Boltzmann equation in r²SCAN+U gives Y$_2$MoO$_5$ in Pnma a wave-like tunneling fraction of the lattice thermal conductivity at 300 K from the Boltzmann transport equation with r2SCAN+U of 7.13 % and a mean fractional phonon linewidth ⟨Γ/ω⟩ at T = 300 K from r²SCAN+U of 1.6 %.

DFT (r2SCAN) gives Zn$_2$TeS in Cm a ρ$_{calc}$ of 5.08 g/cm³, a ΔE vs. competing phases of 50 meV per atom and a cohesive energy of 2.77 eV atom⁻¹.

r²SCAN+rVV10 gives MgPdZn$_2$ in Fm$\bar{3}$m a magnetic moment of 0.00 Bohr magnetons per atom.

DFT (r2SCAN) gives Ca6ZrO8 in Fm-3m an a-axis lattice thermal conductivity at 600 K (r2SCAN, phonon BTE) of 3.75 W/(m·K), a κ$_L$ along b at 600 K (r2SCAN, phonon BTE) of 3.75 W/(m·K), a lattice thermal conductivity κ$_L$ in the c direction at 600 K from the phonon BTE with the r2SCAN functional of 3.75 W/(m·K), a phonon mean free path at 50% cumulative lattice thermal conductivity at 600 K (BTE, r2SCAN) of 27.6 nm, an isotropic average of the lattice thermal conductivity tensor at 600 K without isotopic disorder (phonon Boltzmann equation, r2SCAN meta-GGA) of 3.77 W/(m·K) and a r2SCAN BTE 4ph share of heat-carrying phonon scattering at T = 600 K of 8.7 %.

r²SCAN+rVV10 predicts that In$_2$GeS in P$\bar{4}$m2 has a ρ$_{calc}$ of 5.07 g/cm³, a ΔE vs. competing phases of 54 meV per atom and a cohesive energy of 3.41 eV atom⁻¹.

hybrid DFT (HSE06) predicts that In$_2$AlAs$_3$ in I$\bar{4}$m2 has a theoretical lowest direct bandgap of 1.13 eV and a theoretical energy gap including spin-orbit interaction of 1.01 eV.

hybrid DFT (HSE06) predicts that BaSrNBr in R3m has a theoretical energy band gap of 2.54 eV.

Boltzmann equation in the hybrid HSE06 predicts that monoclinic hafnium molybdate in C2/c has a proportion of lattice thermal conductivity due to interband phonon tunnelling at 300 K (Boltzmann transport, HSE06) of 16.39 %, a max/min LTC anisotropy at 300 K (DFT-HSE06 + BTE) of 1.56, a lattice thermal conductivity along the least conductive direction at 300 K (BTE, HSE06) of 1.95 W/(m·K), an average fractional linewidth Γ/ω at T = 300 K from the HSE06 phonon BTE of 2.62 % and an average lattice thermal conductivity at 300 K (HSE06) of 2.47 W/(m·K).